Q: What does harmonic transition-state theory on RPBE//rev-vdW-DF2 give for the reaction CH3CH(CH3)OH* → CH3CH(CH3)O* + H* on Ir(111) precovered with 1.9 (MeCp) per nm² (1.61 nm² cell) (remark: may be too fast, as any rise to the separated fragments isn't counted; the reactant is unbound in this method, so this means little)?
A: The lg(k_fwd/s⁻¹) at 200 °C is 2.7, the lg(k_fwd/s⁻¹) at 300 °C is 4.3 and the lg(k_fwd/s⁻¹) at 400 °C is 5.4.